{"formula": "Mg2HgZnS4", "sg": "I-42m", "case": "(100) surface, 8.5 Å film", "xc": "r2SCAN+D3(BJ)-ATM+SOC", "remark": "doubtful: it includes the strain energy of another functional's geometry", "surface energy [J/m2]": 1.18}
{"formula": "cubic TiAuZn₂", "sg": "F4̄3m", "case": "(110)-oriented surface, thickness t = 11.0 Å", "xc": "PBEsol", "surface energy [J/m2]": 1.42}
{"formula": "monoclinic PtSn₂", "sg": "P2₁/c", "case": "(010)-oriented surface, thickness t = 13.1 Å", "xc": "HSE06", "remark": "doubtful: it includes the strain energy of another functional's geometry", "surface energy [J/m2]": 0.84}
{"formula": "trigonal InGa₂N₂As", "sg": "P3m1", "case": "(112̄0)-oriented surface, thickness t = 7.1 Å", "xc": "PBEsol", "surface energy [J/m2]": 0.63}